Compound, Symmetry, Case, Theory, Result
Al6As4S3, Cmc21, germanium atom occupying an arsenic lattice site, "the study of a defect (r2SCAN+rVV10, against HSE06's band edges, with one trapped carrier's self-interaction removed)", defect formation energy at mid-gap under the most favorable growth conditions 0.68 eV
Ba2AlTaO6, Fm-3m, interstitial Cu, "the study of a defect (r2SCAN, against HSE06's band edges)", defect formation energy at mid-gap under the most favorable growth conditions 4.94 eV; mid-gap formation enthalpy ΔHf of the Cu interstitial (Δμ_Cu = 0 relative to the element) 4.94 eV
zinc beryllium selenide ZnBe4Se5, C2, lithium atom occupying a beryllium lattice site, "the study of a defect (r2SCAN+rVV10, against HSE06's band edges, with one trapped carrier's self-interaction removed)", defect formation energy at mid-gap under the most favorable growth conditions -0.25 eV
Ba2GaNbO6, P-3m1, K on Ba's site, "the study of a defect (r2SCAN, against HSE06's band edges, with one trapped carrier's self-interaction removed)", defect formation energy at mid-gap under the most favorable growth conditions -0.01 eV
β-tin selenide, -, hydrogen in an interstitial position, "the study of a defect (r2SCAN+rVV10, against HSE06's band edges)", defect formation energy at mid-gap under the most favorable growth conditions 1.66 eV
lithium gallium aluminum oxide LiGa2Al3O8, P4332, hydrogen in an interstitial position, "the study of a defect (r2SCAN, against HSE06's band edges)", defect formation energy at mid-gap under the most favorable growth conditions 1.10 eV
silicon diselenide, P21/c, aluminum atom occupying a silicon lattice site, "the study of a defect (r2SCAN+rVV10, against HSE06's band edges, with one trapped carrier's self-interaction removed)", defect formation energy at mid-gap under the most favorable growth conditions -0.03 eV
MgZn2Te2Se, P3m1, antimony atom occupying a tellurium lattice site, "the study of a defect (r2SCAN, against HSE06's band edges, with one trapped carrier's self-interaction removed)", defect formation energy at mid-gap under the most favorable growth conditions 0.18 eV
PdSeS, P21/c, hydrogen in an interstitial position, "the study of a defect (r2SCAN+rVV10, against HSE06's band edges)", defect formation energy at mid-gap under the most favorable growth conditions 1.34 eV
ordered Mg0.5Cd0.5BeS2, C2221, phosphorus atom occupying a sulfur lattice site, "the study of a defect (r2SCAN, against HSE06's band edges)", defect formation energy at mid-gap under the most favorable growth conditions 1.24 eV
calcium tin telluride Ca4Sn3Te7, R-3m, sodium atom occupying a calcium lattice site, "the study of a defect (r2SCAN+rVV10, against HSE06's band edges)", defect formation energy at mid-gap under the most favorable growth conditions -0.91 eV
sodium strontium bromide Na6SrBr8, Fm-3m, rubidium atom occupying a strontium lattice site, "the study of a defect (r2SCAN+rVV10, against HSE06's band edges, with one trapped carrier's self-interaction removed)", defect formation energy at mid-gap under the most favorable growth conditions 1.11 eV
thulium yttrium sulfide Tm3YS6, R3, calcium atom occupying a thulium lattice site, "the study of a defect (r2SCAN, against HSE06's band edges)", defect formation energy at mid-gap under the most favorable growth conditions 0.16 eV
SrHgS2, Pnnm, Na on Sr's site, "the study of a defect (r2SCAN, against HSE06's band edges)", defect formation energy at mid-gap under the most favorable growth conditions 0.16 eV
pyrochlore lutetium pyrogermanate, -, copper in an interstitial position, "the study of a defect (r2SCAN, against HSE06's band edges, with one trapped carrier's self-interaction removed)", defect formation energy at mid-gap under the most favorable growth conditions 3.73 eV; mid-gap formation enthalpy ΔHf of the Cu interstitial (Δμ_Cu = 0 relative to the element) 3.73 eV
magnesium bismuth telluride Mg5Bi2Te2, P42/nmc, hydrogen in an interstitial position, "the study of a defect (r2SCAN+rVV10, against HSE06's band edges)", defect formation energy at mid-gap under the most favorable growth conditions 1.17 eV
potassium copper arsenide K2CuAs, Cmcm, nickel atom occupying a copper lattice site, "the study of a defect (r2SCAN, against HSE06's band edges)", defect formation energy at mid-gap under the most favorable growth conditions 0.36 eV
Ba2SiS4, Pnma, K on Ba's site, "the study of a defect (r2SCAN+rVV10, against HSE06's band edges, with one trapped carrier's self-interaction removed)", defect formation energy at mid-gap under the most favorable growth conditions -0.81 eV
Ca3(BO3)P, P63/mmc, nitrogen atom occupying an oxygen lattice site, "the study of a defect (r2SCAN, against HSE06's band edges, with one trapped carrier's self-interaction removed)", defect formation energy at mid-gap under the most favorable growth conditions 1.66 eV
MgScReN4, Imma, Mg vacancy, "the study of a defect (r2SCAN, against HSE06's band edges)", defect formation energy at mid-gap under the most favorable growth conditions 2.49 eV
PbPtI6, C2/c, interstitial H, "the study of a defect (r2SCAN+rVV10, against HSE06's band edges)", defect formation energy at mid-gap under the most favorable growth conditions 1.31 eV; defect formation energy of interstitial hydrogen in the +1 charge state for EF at the top of the valence band 0.53 eV
sodium lithium silver arsenide Na3Li4Ag2As3, Cc, hydrogen in an interstitial position, "the study of a defect (r2SCAN+rVV10, against HSE06's band edges)", defect formation energy at mid-gap under the most favorable growth conditions 1.68 eV
sodium copper antimonide Na2CuSb, Cmcm, hydrogen in an interstitial position, "the study of a defect (r2SCAN+rVV10, against HSE06's band edges)", defect formation energy at mid-gap under the most favorable growth conditions 1.20 eV
perovskite dysprosium orthogallate, -, magnesium atom occupying a gallium lattice site, "the study of a defect (r2SCAN, against HSE06's band edges, with one trapped carrier's self-interaction removed)", defect formation energy at mid-gap under the most favorable growth conditions -0.52 eV
MgZnGeO4, P4122, gold in an interstitial position, "the study of a defect (r2SCAN, against HSE06's band edges)", defect formation energy at mid-gap under the most favorable growth conditions 4.70 eV; mid-gap formation enthalpy ΔHf of the Au interstitial (Δμ_Au = 0 relative to the element) 4.70 eV
Cd3SiO4F2, Pnma, bromine atom occupying an oxygen lattice site, "the study of a defect (r2SCAN, against HSE06's band edges)", defect formation energy at mid-gap under the most favorable growth conditions 1.40 eV
Al2Te2S, C2221, zinc atom occupying an aluminum lattice site, "the study of a defect (r2SCAN+rVV10, against HSE06's band edges, with one trapped carrier's self-interaction removed)", defect formation energy at mid-gap under the most favorable growth conditions 0.22 eV
ordered Cu3Ta0.2Nb0.8S4, R3m, zirconium atom occupying a niobium lattice site, "the study of a defect (r2SCAN, against HSE06's band edges)", defect formation energy at mid-gap under the most favorable growth conditions 0.67 eV
magnesium scandium oxide Mg2Sc2O5, Cmcm, hydrogen in an interstitial position, "the study of a defect (r2SCAN, against HSE06's band edges)", defect formation energy at mid-gap under the most favorable growth conditions 0.77 eV
AgW2Se2S2I, Pc, hydrogen in an interstitial position, "the study of a defect (r2SCAN+rVV10, against HSE06's band edges)", defect formation energy at mid-gap under the most favorable growth conditions 1.30 eV
BeSiAs2, P-4m2, interstitial H, "the study of a defect (r2SCAN, against HSE06's band edges)", defect formation energy at mid-gap under the most favorable growth conditions 2.02 eV
lithium copper niobium sulfide LiCu5Nb2S8, I-4m2, zirconium atom occupying a niobium lattice site, "the study of a defect (r2SCAN, against HSE06's band edges)", defect formation energy at mid-gap under the most favorable growth conditions 1.56 eV